First-principles data

Crystal & Functional & Result \\
\hline
Sb_Si at the a-Ti₀.₅₀Si₀.₅₀/Si contact (plane 3, site 1, 4 Si neighbours, sample 7) & r2SCAN (VASP, relaxed, spin orbit: False) & segregation energy from the bulk 0.034 eV; shift of the electron barrier -0.384 eV; volume added by the dopant 8.40 Å³ \\
substitutional Al on Si site 2 (2 Ti and 2 Si neighbors) in layer 1 of the a-Ti₀.₅₀Si₀.₅₀/Si interface (sample 10) & r2SCAN (VASP, relaxed) & segregation energy from the bulk -1.13 eV; shift of the electron barrier 0.183 eV; volume added by the dopant 1.67 Å³ \\
Sn_Si in the film at the a-Ti₀.₅₀Si₀.₅₀/Si interface (sample 23, site 3, neighbors: 5 Ti, 2 Si) & r2SCAN (VASP, relaxed, force limit: 0.01) & segregation energy from the bulk -0.429 eV; shift of the electron barrier -0.0486 eV; volume added by the dopant 4.21 Å³ \\
Se-doped a-Ti₀.₅₀(Si,Ge)0.50/Si₀.₅Ge₀.₅ contact (sample 4, dopant on Ge site 3 in plane 5, with 1 Ge and 3 Si neighbors) & HSE06 with spin–orbit coupling & segregation energy from the bulk -0.451 eV; shift of the electron barrier -0.602 eV \\
a-Ni₀.₅₀(Si,Ge)0.50/Si₀.₅Ge₀.₅ junction (sample 2) with one Ge atom of the amorphous film (site 1, next to 4 Ni and 2 Si) replaced by Sn & HSE06 with spin–orbit coupling & segregation energy from the bulk -0.0563 eV; shift of the electron barrier 0.0315 eV \\
As for Ge in plane 3 (site 5, with 2 Ge and 2 Si as neighbours) at a contact of amorphous Ti0.50(Si,Ge)0.50 on Si0.5Ge0.5, wide sample 7 & r2SCAN (VASP, relaxed) & segregation energy from the bulk -0.771 eV; shift of the electron barrier -0.237 eV; volume added by the dopant 0.218 Å³ \\
a-Ti₀.₅₀Si₀.₅₀/Si (wide contact sample 1, dopant: B_Si, plane 3, site 1, NN: 4 Si) & r2SCAN (VASP, relaxed) & segregation energy from the bulk -0.901 eV; shift of the electron barrier 0.158 eV; volume added by the dopant -10.0 Å³ \\
Ga for Si in plane 4 (site 1, with 4 Si as neighbours) at a contact of amorphous Ti0.50Si0.50 on Si, sample 3 & PET-MAD (a learned potential, unrelaxed) & segregation energy from the bulk -0.215 eV \\
P_Si at the a-Ti₀.₃₃Si₀.₆₇/Si contact (plane 2, site 1, 4 Si neighbours, sample 1) & PET-MAD (a learned potential, unrelaxed) & segregation energy from the bulk -0.233 eV \\
substitutional S on Ge site 4 (1 Ti and 4 Ge neighbors) in layer 2 of the a-Ti₀.₅₀Ge₀.₅₀/Ge interface (sample 1) & r2SCAN (VASP, relaxed) & segregation energy from the bulk -1.50 eV; shift of the electron barrier -0.285 eV; volume added by the dopant 0.0693 Å³ \\
gallium dopant replacing silicon at site 1 of plane 1, next to 1 Ti, 1 Ge and 3 Si atoms, at the interface between Si₀.₅Ge₀.₅ and amorphous Ti₀.₅₀(Si,Ge)0.50 (sample 17) & r2SCAN (VASP, relaxed) & segregation energy from the bulk -0.774 eV; shift of the electron barrier 0.160 eV; volume added by the dopant -0.322 Å³ \\
sample 4 of the a-Ti₀.₅₀(Si,Ge)0.50/Si₀.₅Ge₀.₅ contact stack with Sb in place of Ge in the film (site 6, coordination shell of 7 Ti, 1 Ge and 1 Si) & PET-MAD (a learned potential, unrelaxed) & segregation energy from the bulk -0.754 eV \\
substitutional Se on Si site 2 (4 Ti and 3 Si neighbors) in layer 1 of the a-Ti₀.₅₀Si₀.₅₀/Si interface (sample 14) & HSE06 (our DFT code, unrelaxed) & segregation energy from the bulk -1.74 eV; shift of the electron barrier 0.00843 eV \\
substitutional S on Ge site 19 (7 Ti and 1 Si neighbors) in the amorphous Ti₀.₅₀(Si,Ge)0.50 contact film on Si₀.₅Ge₀.₅ (wide sample 4) & PET-MAD (a learned potential, unrelaxed) & segregation energy from the bulk -2.33 eV \\
In for Si in plane 2 (site 2, with 2 Ti and 4 Si as neighbours) at a contact of amorphous Ti0.50Si0.50 on Si, sample 9 & r2SCAN (VASP, relaxed, spin orbit: False) & segregation energy from the bulk -1.27 eV; shift of the electron barrier 0.126 eV; volume added by the dopant 8.16 Å³ \\
In_Ge in the film at the a-Ti₀.₅₀Ge₀.₅₀/Ge interface (sample 1, site 7, neighbors: 7 Ti, 1 Ge) & PET-MAD (a learned potential, unrelaxed) & segregation energy from the bulk 0.862 eV \\